First-principles data

According to revTPSS, FeCo3 (space group Cmmm) (+1.2% biaxial strain in the (001) plane) has a DOS near EF (about ±0.2 eV) of 0.882 states/eV per atom, a mean Fermi speed of 3.325 10⁵ m/s, a degree of spin polarisation around EF of -65.94 % and a max. atomic spin moment ms of 2.528 Bohr magnetons.